bond scission of NiCl⁺ in vacuum leading to separated Ni⁺ and Cl
functional: ωB97M-V//ωB97X-D3(BJ)
remark: not checked against measurements; the double hybrid and the other functionals disagree
dissociation energy at 0 K: 2.29 eV